Computed values

1. amorphous Si$_{3}$N$_{4}$ with 4.3×10¹⁴ cm⁻² NH$_{2}$ and 4.3×10¹⁴ cm⁻² NH, HfCl4 adsorbed on a full inhibitor layer of CF3COOH (bound by CF3COOH + NH2* → C2O2F3* + NH3; 3.4 per nm²), A = 1.16 nm² per cell: transition-state theory on optB88-vdW//r²SCAN+rVV10 (remark: not checked against measurements; one patch of a glass that a learned potential made; the slab has a lower form; with estimated vibrations) Arrhenius E$_{a}$ for molecular desorption at 250 °C 1.01 eV, common logarithm of k$_{des}$ in s⁻¹ for the molecularly adsorbed species leaving intact at 150 °C 6.8, common logarithm of k$_{des}$ in s⁻¹ for the molecularly adsorbed species leaving intact at 250 °C 9.1, common logarithm of k$_{des}$ in s⁻¹ for the molecularly adsorbed species leaving intact at 350 °C 10.7
2. dried a-SiO$_{2}$ with strained, exposed Si sites and 1.4 free OH/nm², Ge2H6 adsorbed, A = 1.45 nm² per cell: transition-state theory on optB88-vdW//r²SCAN+rVV10 (remark: not checked against measurements; one patch of a glass that a learned potential made; the slab has a lower form) Arrhenius E$_{a}$ for molecular desorption at 250 °C 0.57 eV, common logarithm of k$_{des}$ in s⁻¹ for the molecularly adsorbed species leaving intact at 150 °C 9.2, common logarithm of k$_{des}$ in s⁻¹ for the molecularly adsorbed species leaving intact at 250 °C 10.5, common logarithm of k$_{des}$ in s⁻¹ for the molecularly adsorbed species leaving intact at 350 °C 11.4, common logarithm of k$_{des}$ in s⁻¹ for the molecularly adsorbed species leaving intact at 450 °C 12.0
3. amorphous Al2O3 with 7.2 OH per nm², MoO2Cl2 adsorbed on a full inhibitor layer of CF3COOH (bound by CF3COOH + OH* → C2O2F3* + H2O; 3.6 per nm²), less one molecule per cell,, 1.11 nm² cell: transition-state theory on ωB97M-V//r²SCAN+rVV10 (remark: not checked against measurements; one patch of a glass that a learned potential made; the slab has a lower form; with estimated vibrations) Arrhenius E$_{a}$ for molecular desorption at 400 °C 1.11 eV, common logarithm of k$_{des}$ in s⁻¹ for the molecularly adsorbed species leaving intact at 250 °C 7.7, common logarithm of k$_{des}$ in s⁻¹ for the molecularly adsorbed species leaving intact at 400 °C 10.2, common logarithm of k$_{des}$ in s⁻¹ for the molecularly adsorbed species leaving intact at 550 °C 11.7
4. bare W(110), MoO2Cl2 adsorbed on a full inhibitor layer of butylphosphonic acid (bound by BuPO3H2 → PC4H10O3* + ½ H2; 5.4 per nm²), less one molecule per cell,, 1.48 nm² cell: transition-state theory on r²SCAN+rVV10 (remark: not checked against measurements; it binds more strongly between the inhibitors; the adsorbed precursor is ionized, so this holds only at about one per cell; the reference layer relaxed to a lower form; with estimated vibrations) Arrhenius E$_{a}$ for molecular desorption at 400 °C 1.34 eV, log10 of the attempt frequency for molecular desorption in s⁻¹ at 400 °C 16.4, common logarithm of k$_{des}$ in s⁻¹ for the molecularly adsorbed species leaving intact at 250 °C 3.5, common logarithm of k$_{des}$ in s⁻¹ for the molecularly adsorbed species leaving intact at 400 °C 6.4, common logarithm of k$_{des}$ in s⁻¹ for the molecularly adsorbed species leaving intact at 550 °C 8.2
5. amorphous HfO$_{2}$ surface bearing 6.7 OH groups per nm², dichlorobis(cyclopentadienyl)hafnium adsorbed, A = 1.19 nm² per cell: transition-state theory on r²SCAN+rVV10 (remark: not checked against measurements; one patch of a glass that a learned potential made) Arrhenius E$_{a}$ for molecular desorption at 250 °C 1.23 eV, log10 of the attempt frequency for molecular desorption in s⁻¹ at 250 °C 17.6, common logarithm of k$_{des}$ in s⁻¹ for the molecularly adsorbed species leaving intact at 150 °C 2.9, common logarithm of k$_{des}$ in s⁻¹ for the molecularly adsorbed species leaving intact at 250 °C 5.8, common logarithm of k$_{des}$ in s⁻¹ for the molecularly adsorbed species leaving intact at 350 °C 7.7, common logarithm of k$_{des}$ in s⁻¹ for the molecularly adsorbed species leaving intact at 450 °C 9.0
6. Cu (111), bare, HfI4 adsorbed on a full inhibitor layer of acetic acid (bound by AcOH → C2H3O2* + ½ H2; 6.7 per nm²), less one molecule per cell,, A = 1.48 nm² per cell: transition-state theory on optB88-vdW//r²SCAN+rVV10 (remark: not checked against measurements; with estimated vibrations) Arrhenius E$_{a}$ for molecular desorption at 250 °C 0.73 eV, common logarithm of k$_{des}$ in s⁻¹ for the molecularly adsorbed species leaving intact at 150 °C 9.0, common logarithm of k$_{des}$ in s⁻¹ for the molecularly adsorbed species leaving intact at 250 °C 10.7, common logarithm of k$_{des}$ in s⁻¹ for the molecularly adsorbed species leaving intact at 350 °C 11.9
7. Ru (0001), bare, bis(dimethylamino)dimethylsilane adsorbed, A = 1.01 nm² per cell: transition-state theory on rev-vdW-DF2//r²SCAN+rVV10 (remark: this method missed its lab check on desorption) Arrhenius E$_{a}$ for molecular desorption at 250 °C 1.58 eV, common logarithm of k$_{des}$ in s⁻¹ for the molecularly adsorbed species leaving intact at 150 °C 1.7, common logarithm of k$_{des}$ in s⁻¹ for the molecularly adsorbed species leaving intact at 250 °C 5.3, common logarithm of k$_{des}$ in s⁻¹ for the molecularly adsorbed species leaving intact at 350 °C 7.8, common logarithm of k$_{des}$ in s⁻¹ for the molecularly adsorbed species leaving intact at 450 °C 9.5
8. Mo (110), bare, Mo(CO)6 adsorbed on a full inhibitor layer of benzenethiol (bound by PhSH → C6H5* + S* + ½ H2; 2.0 per nm²), less one molecule per cell,, A = 1.54 nm² per cell: transition-state theory on r²SCAN+rVV10 (remark: not checked against measurements; the adsorbed molecule has taken so much charge that it has all but reacted; with estimated vibrations) Arrhenius E$_{a}$ for molecular desorption at 250 °C 5.19 eV, log10 of the attempt frequency for molecular desorption in s⁻¹ at 250 °C 20.5, common logarithm of k$_{des}$ in s⁻¹ for the molecularly adsorbed species leaving intact at 150 °C -41.2, common logarithm of k$_{des}$ in s⁻¹ for the molecularly adsorbed species leaving intact at 250 °C -29.4, common logarithm of k$_{des}$ in s⁻¹ for the molecularly adsorbed species leaving intact at 350 °C -21.4